{"compound": "molecular O2 interstitial defect in amorphous InZnO (In/Zn = 1/1)", "system": "in charge state 0, as molecular O2 with triplet spin and no metal–oxygen bonds", "method": "r2SCAN meta-GGA", "remark": "a learned potential made the glass", "oxygen–oxygen bond length [Å]": 1.215, "harmonic frequency of the defect's highest localized mode with the host clamped [cm^-1]": 1497, "average partial charge of that oxygen from Bader analysis [e]": -0.09}
{"compound": "Cl adatom layer on the (111) face of platinum", "system": "surface cell area 1.29 nm²", "method": "rev-vdW-DF2", "integral formation energy per adsorbate at 10.1 nm⁻², referred to gaseous Cl2 [eV]": -1.06, "integral formation energy per adsorbate at 10.9 nm⁻², referred to gaseous Cl2 [eV]": -0.97, "integral formation energy per adsorbate at 14.8 nm⁻², referred to gaseous Cl2 [eV]": -0.49}
{"compound": "native oxide of tungsten, modeled as amorphous WO3 with 4.1 OH per nm²", "system": "reaction O-H* + HfCl4 → O-HfCl3* + HCl at a full inhibitor layer of (dimethylamino)trimethylsilane (bound by SiMe3(NMe2) + H* → SiC3H9* + C2H7N; 2.7 per nm²), at a gas pressure of 10 Pa, in a 1.46 nm² simulation cell", "method": "transition-state theory on rev-vdW-DF2//r2SCAN+rVV10", "remark": "not checked against measurements; from a constrained structure, not a true saddle; one patch of a glass that a learned potential made; the true top may be higher; with estimated vibrations", "log10 of the net turnover frequency in s⁻¹ at 150 °C, neglecting competing reactions": -19.1, "log10 of the net turnover frequency in s⁻¹ at 250 °C, neglecting competing reactions": -15.6, "log10 of the net turnover frequency in s⁻¹ at 350 °C, neglecting competing reactions": -13.2}
{"compound": "amorphous HfO2 with 6.7 OH per nm²", "system": "reaction [C2H3O2]* + Hf(MeCp)2Me2 → Me* + [C2H3O2]Hf(MeCp)2Me* (Hf(MeCp)2Me2 = dimethylbis(methylcyclopentadienyl)hafnium) at a full inhibitor layer of acetic acid (bound by AcOH + OH* → C2H3O2* + H2O; 6.7 per nm²), 1.19 nm² cell, gas at 10 Pa", "method": "transition-state theory on optB88-vdW//r2SCAN+rVV10", "remark": "not checked against measurements; from a constrained structure, not a true saddle; one patch of a glass that a learned potential made; other bonds change too; with estimated vibrations", "log10 of the reverse rate constant in s⁻¹ at 250 °C": 9.2}
{"compound": "gas-phase dissociative electron attachment e⁻ + Ru(EtCp)Me(CO)2 → Ru(EtCp)(CO)2 + CH3⁻", "method": "B2GP-PLYP-D3(BJ)//ωB97X-D3(BJ)", "remark": "not checked against measurements", "thermochemical threshold E_th(0 K) [eV]": 2.46}
{"compound": "process HCl + V(O)(OH)2(OV(O)(OH)2) → V(O)Cl(OH)2 + V(O)(OH)3 in the aqueous phase", "system": "1 mol dm⁻³ in pure water, undissociated forms, no explicit solvent", "method": "r2SCAN-D4/SMD//B3LYP-D4", "remark": "checked against only a few measurements", "G(products) − G(reactants) at 25 °C [kJ/mol]": -17.3}
{"compound": "Al substituting for Cu at the coincidence interface of Al-terminated θ-CuAl2(001) with TiN(001)", "system": "most stable site, one antisite atom per 0.72 nm², matched at 1:4 surface cells, rotated by 0°, TiN strained by 0.3% and 0.3%", "method": "r2SCAN meta-GGA", "remark": "an idealized interface, with no sites tried inside the TiN", "shortest Al-Cu interatomic distance around the antisite [Å]": 2.39, "minimum Al-Al interatomic distance measured from the antisite atom [Å]": 2.57, "site volume of the Al antisite atom by Voronoi analysis [Å^3]": 14.2}
{"compound": "the gas-phase reaction AlH(CH3)I → AlHI + CH3", "method": "RPBE//PBE0-D3(BJ)", "remark": "not checked against measurements", "enthalpy of reaction at 298 K [kJ/mol]": 300.0}